DFT results

- hexagonal MnNiGa (space group P63/mmc), (10-13) surface: r²SCAN γ<sub>surf</sub> 1.61 J/m^2
- V6W3Mo (space group P21/m): r²SCAN G-modulus 63 GPa, Young's modulus 174 GPa
- FePt5 (space group Cmmm): r²SCAN density 19.16 g/cm3, E<sub>hull</sub> (compound itself excluded from the hull) -3 meV atom⁻¹, cohesive energy per atom 5.73 eV/atom, N(E<sub>F</sub>) 0.71 per eV per atom
- palladium lead arsenide (Pd<sub>5</sub>PbAs) (space group P4/mmm): r²SCAN total magnetic moment per atom 0.00 μB/atom
- KNOF<sub>2</sub> (space group Pnma): r²SCAN bulk elastic modulus 19 GPa
- strontium gallium oxide (Sr<sub>3</sub>Ga<sub>2</sub>O<sub>6</sub>) (space group R-3): r²SCAN0 heat of formation -2.64 eV/atom
- LuFeB4 (space group Pbam): r²SCAN density 8.31 g/cm3, E<sub>hull</sub> (compound itself excluded from the hull) -51 meV atom⁻¹, cohesive energy per atom 6.25 eV/atom, N(E<sub>F</sub>) 0.19 per eV per atom
- K<sub>3</sub>BS<sub>3</sub> (space group P2<sub>1</sub>/c): r²SCAN density 2.01 g/cm3, E<sub>hull</sub> (compound itself excluded from the hull) -103 meV atom⁻¹, cohesive energy per atom 3.74 eV/atom
- MgGeF<sub>6</sub> (space group R-3): r²SCAN+rVV10 heat of formation -3.18 eV/atom
- SrB4O6F2 (space group P-1): diffusion Monte Carlo on cohesion (with LDA's fixed nodes) DMC atomization energy per atom 6.39 eV/atom
- TiS2 (space group P-3m1): r²SCAN total magnetic moment per atom 0.00 μB/atom
- Fe2CoGa (space group F-43m): r²SCAN bulk elastic modulus 173 GPa
- InP<sub>3</sub>O<sub>9</sub> (space group Cc): r²SCAN+rVV10 heat of formation -2.30 eV/atom
- europium mercury oxide (Eu<sub>3</sub>HgO) (space group Pm-3m): r²SCAN V/N 25.1 A^3/atom
- lithium iron aluminum oxide (Li<sub>4</sub>Fe<sub>3</sub>AlO<sub>8</sub>) (space group R-3m): HSE total magnetic moment per atom 0.94 μB/atom
- stannite-type Cu<sub>2</sub>CdSnTe<sub>4</sub>: HSE06+D3 calculated bandgap energy 0.86 eV